Simulation summary

At the DFT-LDA level, In2Al2CuNiCo2 (Pmm2) (1:1 superlattice) shows a density of electronic states g(E) within roughly 0.4 eV on either side of the Fermi level of 0.531 states/eV per atom and a largest atomic spin magnetic moment of 0.017 μB.
According to WC, titanium tin carbide MAX phase has a density of electronic states g(E) within roughly 0.4 eV on either side of the Fermi level of 0.505 states/eV per atom.
At the HSE level, Ag2AsPSe2 (P21/m) (1:1 superlattice) (remark: doubtful: the average over energy may be far from the value at the Fermi level itself, and can even change the other way) shows a density of electronic states g(E) within roughly 0.4 eV on either side of the Fermi level of 0.082 states/eV per atom.
At the GGA-PBEsol level, potassium sodium cadmium antimonide (KNaCd2Sb2) (P-3m1) shows a density of electronic states g(E) within roughly 0.4 eV on either side of the Fermi level of 0.115 states/eV per atom.
At the optB86b-vdW level, the Ta-V-Ru compound Ta5V5Ru2 (Pmmm) (1:1 superlattice) shows a density of electronic states g(E) within roughly 0.4 eV on either side of the Fermi level of 0.962 states/eV per atom.
At the mBEEF level, tantalum molybdenum nitride (TaMoN) (P4/nmm) shows a density of electronic states g(E) within roughly 0.4 eV on either side of the Fermi level of 0.276 states/eV per atom.
According to MS-B86bl, Cu2Al (Pnma) has a density of electronic states g(E) within roughly 0.4 eV on either side of the Fermi level of 0.241 states/eV per atom.
According to BEEF-vdW, the Ti-Nb-Ni-Cu compound TiNbNi2Cu2 (P-3m1) has a density of electronic states g(E) within roughly 0.4 eV on either side of the Fermi level of 0.934 states/eV per atom.
According to GGA-PBEsol, SnNi2La2SiN2 (P21/m) (2:2 superlattice) has a density of electronic states g(E) within roughly 0.4 eV on either side of the Fermi level of 0.427 states/eV per atom.
According to HSE, MoWGe4 (Cmmm) (1 + 1 superlattice) has a density of electronic states g(E) within roughly 0.4 eV on either side of the Fermi level of 0.124 states/eV per atom.
According to TM, ZrTiPd4 (Cmmm) has a density of electronic states g(E) within roughly 0.4 eV on either side of the Fermi level of 0.623 states/eV per atom.
According to r²SCAN, A15 Mo3Ge (Pm-3n) has a density of electronic states g(E) within roughly 0.4 eV on either side of the Fermi level of 0.479 states/eV per atom.